Calculated properties

Calculations on monoclinic Np(HPO$_{3}$)$_{2}$ (space group C2/m) with r²SCAN+rVV10 shifted to the HSE06 gap yield a long-wavelength limit of the optical refractive index n$_{∞}$ of 1.68, an electronic part of the relative permittivity (ε$_{el}$) of 2.82, an optical constant n at 589 nm of 1.70, an optical anisotropy Δn in the long-wavelength limit of 0.079, a birefringence at 589 nm of 0.085 and a reciprocal dispersive power of 50.
With r2SCAN, we obtain for Rb2Rh3S4 (space group Fmmm) a closest Rh–S contact distance of 2.33 Å and a closest Rb–S contact distance of 3.49 Å.